Calculated properties

We ran binary-encounter-Bethe (BEB) theory on G0W0 levels//ωB97X-D3(BJ) on gaseous HfF4(CO) (name: carbonyltetrafluorohafnium) (remark: not checked against measurements) and found that its peak total electron-impact ionization cross section is 10.9 Å² and its electron energy at the peak of the ionization cross section is 111 eV.
When zirconium mononitride in Fm-3m, no. 225 (under uniaxial tension along [210], all other stress components relaxed) is calculated with r²SCAN, the stiffness of the softest long-wavelength acoustic wave (at 12.5% tensile strain) is 49.5 GPa.
We ran RPBE on rescaled r²SCAN geometries on one chlorine atom introduced into the amorphous Ru70Ta30 structure (in one cell, at the highest saddle of the easiest endless path, with nearby atoms Ru 2.22, Ta 2.30, Ta 2.42, Ru 2.44, Ru 2.61, Ta 2.77, Ta 2.79 Å away, without zero-point energy) (remark: not checked against measurements; for H in metallic glasses such barriers are mostly above the measured ones; a learned potential made the glass) and found that its activation energy of permeation (per atom, from Cl2 gas) is 3.40 eV.
We ran r²SCAN on an extra Ni atom in amorphous GeS2 (charge +1, mean over cells' lowest sites) (remark: this method missed its lab check; a learned potential made the glass; the guest binds to a flaw of the glass in some cells; charge or spin leaves the guest in some cells) and found that its distance from Ni to its nearest atom is 2.25 Å.